Calculated properties

Task: estimate the r2SCAN meta-GGA result for AuPd3Yb2Si4 (P-4m2).
Answer: plasma frequency ωp 4.18 eV, √⟨v_F²⟩ 4.37 ×10⁵ m/s, interconnect figure of merit ρλ 13.5 ×10⁻¹⁶ Ω m², smallest principal plasma frequency 3.90 eV, max. plasma freq. 4.31 eV and resistivity scaling figure of merit ρλ for the best axis 13.2 ×10⁻¹⁶ Ω m²

Task: estimate the r2SCAN meta-GGA result for ScMgRuPd (P4mm).
Answer: plasma frequency ωp 4.57 eV, √⟨v_F²⟩ 5.31 ×10⁵ m/s, interconnect figure of merit ρλ 14.1 ×10⁻¹⁶ Ω m², smallest principal plasma frequency 4.06 eV, max. plasma freq. 5.44 eV and resistivity scaling figure of merit ρλ for the best axis 10.8 ×10⁻¹⁶ Ω m²

Q: What does r2SCAN meta-GGA give for Ag2Mg3Ca (P63/mmc)?
A: The plasma frequency ωp is 5.84 eV, the √⟨v_F²⟩ is 8.69 ×10⁵ m/s, the interconnect figure of merit ρλ is 13.0 ×10⁻¹⁶ Ω m², the smallest principal plasma frequency is 5.47 eV, the max. plasma freq. is 6.02 eV and the resistivity scaling figure of merit ρλ for the best axis is 12.2 ×10⁻¹⁶ Ω m².

Task: estimate the r2SCAN meta-GGA result for Pt7ZrSr2Ge3 (I-4m2).
Answer: plasma frequency ωp 2.92 eV, √⟨v_F²⟩ 4.07 ×10⁵ m/s, interconnect figure of merit ρλ 26.4 ×10⁻¹⁶ Ω m², smallest principal plasma frequency 1.51 eV, max. plasma freq. 3.42 eV and resistivity scaling figure of merit ρλ for the best axis 19.2 ×10⁻¹⁶ Ω m²

Task: estimate the r2SCAN meta-GGA result for BaPd3In (Imma).
Answer: plasma frequency ωp 3.29 eV, √⟨v_F²⟩ 5.81 ×10⁵ m/s, interconnect figure of merit ρλ 27.6 ×10⁻¹⁶ Ω m², smallest principal plasma frequency 2.94 eV, max. plasma freq. 3.55 eV and resistivity scaling figure of merit ρλ for the best axis 23.4 ×10⁻¹⁶ Ω m²

Q: What does r2SCAN meta-GGA give for AlPt6Sr2P (R-3m)?
A: The plasma frequency ωp is 2.75 eV, the √⟨v_F²⟩ is 4.03 ×10⁵ m/s, the interconnect figure of merit ρλ is 30.9 ×10⁻¹⁶ Ω m², the smallest principal plasma frequency is 1.53 eV, the max. plasma freq. is 3.20 eV and the resistivity scaling figure of merit ρλ for the best axis is 23.1 ×10⁻¹⁶ Ω m².

Task: estimate the r2SCAN meta-GGA result for Zr8ZnC4 (I4/m).
Answer: plasma frequency ωp 2.45 eV, √⟨v_F²⟩ 2.73 ×10⁵ m/s, interconnect figure of merit ρλ 23.7 ×10⁻¹⁶ Ω m², smallest principal plasma frequency 2.08 eV, max. plasma freq. 3.07 eV and resistivity scaling figure of merit ρλ for the best axis 15.6 ×10⁻¹⁶ Ω m²

Task: estimate the r2SCAN meta-GGA result for Ga3AuSc2 (Pmm2).
Answer: plasma frequency ωp 4.38 eV, √⟨v_F²⟩ 5.09 ×10⁵ m/s, interconnect figure of merit ρλ 14.0 ×10⁻¹⁶ Ω m², smallest principal plasma frequency 3.50 eV, max. plasma freq. 5.31 eV and resistivity scaling figure of merit ρλ for the best axis 10.2 ×10⁻¹⁶ Ω m²

Task: estimate the r2SCAN meta-GGA result for PdY6Si2 (P-62m).
Answer: plasma frequency ωp 1.79 eV, √⟨v_F²⟩ 2.00 ×10⁵ m/s, interconnect figure of merit ρλ 36.7 ×10⁻¹⁶ Ω m², smallest principal plasma frequency 1.17 eV, max. plasma freq. 2.63 eV and resistivity scaling figure of merit ρλ for the best axis 19.2 ×10⁻¹⁶ Ω m²

Task: estimate the r2SCAN meta-GGA result for ZnIr2Ca8 (Cm).
Answer: plasma frequency ωp 2.28 eV, √⟨v_F²⟩ 3.37 ×10⁵ m/s, interconnect figure of merit ρλ 33.4 ×10⁻¹⁶ Ω m², smallest principal plasma frequency 2.13 eV, max. plasma freq. 2.40 eV and resistivity scaling figure of merit ρλ for the best axis 31.1 ×10⁻¹⁶ Ω m²

Q: What does r2SCAN meta-GGA give for BiSn6Ba2 (P-3m1)?
A: The plasma frequency ωp is 4.17 eV, the √⟨v_F²⟩ is 7.07 ×10⁵ m/s, the interconnect figure of merit ρλ is 21.3 ×10⁻¹⁶ Ω m², the smallest principal plasma frequency is 3.16 eV, the max. plasma freq. is 4.59 eV and the resistivity scaling figure of merit ρλ for the best axis is 18.0 ×10⁻¹⁶ Ω m².

Q: What does r2SCAN+rVV10 give for RhY2Te (R3m)?
A: The plasma frequency ωp is 3.26 eV, the √⟨v_F²⟩ is 4.10 ×10⁵ m/s, the interconnect figure of merit ρλ is 20.7 ×10⁻¹⁶ Ω m², the smallest principal plasma frequency is 3.06 eV, the max. plasma freq. is 3.35 eV and the resistivity scaling figure of merit ρλ for the best axis is 17.6 ×10⁻¹⁶ Ω m².